Simulation summary

Compound, Space group, Case, Theory, Remark, Result
a-Si:H with 10 at.% H (H12Si108 model), -, "reaction Si-H + HCl → Si-Cl + H2 of one molecule with one Si-H bond, one 1.49 Å bond taken as representative, with the attacked Si bonded to 2 H and 2 Si and the leaving H bonded to 1 Si", PBE0-D3(BJ) on r2SCAN+rVV10 geometries, "barely checked against measurements; a learned potential made the glass; some cells of the glass have a lower form; probably about 0.2 eV too low, to judge by coupled cluster on molecules", relative TS energy ΔETS (w.r.t. the gas-phase reactant and guest-free glass) 1.43 eV
wurtzite AlN, P63mc, "S on N's site next to a vacancy of Al, charge 0, spin 1, about Cs symmetry, nucleus: N with 3 Al at 1.88 to 1.89 Å, with the most spin, mean of 2 alike", r2SCAN on HSE06 geometries, in a test radical the isotropic part was over 25% off the all-electron value, ¹⁴N isotropic hyperfine coupling constant 26.2 MHz; ¹⁴N dipolar HFCC A_dip (A∥ = A_iso + 2A_dip) 18.5 MHz
cubic GaAl3P4, P-43m, "H_P defect, ordered alloy, chemical potentials referenced to the elemental phases", r2SCAN with HSE06 band edges, not checked against measurements, E_form (EF at midgap) 3.75 eV; lowest-formation-energy charge state at midgap 0.00 e
monoclinic HfO2, P21/c, "C_O-Zr_Hf associate, S = 1/2 center of charge +3 and roughly C1 symmetry, on the O site coordinated by 3 Hf at 2.08 Å on average", DD-PBE0 on HSE06 geometries, -, N↑ − N↓ summed over all C atoms 0.54 electrons; N↑ − N↓ summed over all Hf atoms 0.16 electrons; N↑ − N↓ summed over all O atoms 0.29 electrons; N↑ − N↓ summed over all Zr atoms 0.01 electrons
Ge on Si's site near the interface of pseudomorphic Si0.75Ge0.25 on Si(001), -, "0.7 Å deep on the Si side of interface 1, 4 Si bonds at the site", DFT-HSE06, one site in one model; shallow levels aren't counted, defect charge q stable over the whole Si0.75Ge0.25 bandgap 0.00 e
HfZrO4, Pc, "F_O-Mg_Hf associate, polar orthorhombic phase, Hf and Zr in alternate (001) planes, charge 0, spin 1/2, on the O site with 1 Hf and 2 Zr at a mean 2.11 Å, about C1 symmetry, nucleus: Mg with 6 O at 2.09 to 2.34 Å and 1 F at 2.28 Å, part of the defect, 2.1 Å from the atom with the most spin", DFT-HSE06, this charge is never the stable one, ²⁵Mg NQCC 8.71 MHz; η 0.21; net spin within the atom's Voronoi cell -0.005 electrons; s-orbital spin population in the atom's PAW sphere -0.001 electrons; integrated p spin density inside the atomic PAW sphere -0.001 electrons
gas-phase ligand-exchange reaction Pt(CH3)2(CO)2 + AlH3 → PtH(CH3)(CO)2 + AlH2(CH3), -, -, PW6B95-D3(BJ)//ωB97X-D3(BJ), not checked against measurements, enthalpy change of the reaction at 298 K -45.8 kJ mol⁻¹
amorphous ternary oxide containing indium and zinc in a mole ratio of 1 to 3, -, "O atom (neighbours Zn at 1.90 Å (which has 4 O), Zn at 1.94 Å (4 O), In at 2.11 Å (5 O), Zn at 2.44 Å (5 O)), undefected host, quenched structure no. 7, broadening width 1 eV, energies corrected to reproduce the experimental peak in ZnO", r2SCAN with a full core hole, such values missed their lab check; a learned potential made the glass, O K-edge absorption threshold (taken at a cross-section of 0.25 Mb) 531.73 eV; O K-edge absorption centroid position in the 528–548 eV window 538.33 eV; O K-edge NEXAFS peak position (1st of 3) 533.2 eV; O K-edge XAS peak position (peak 2 of 3) 536.2 eV; energy of the 3rd of 3 peaks in the O K-edge XAS spectrum 542.6 eV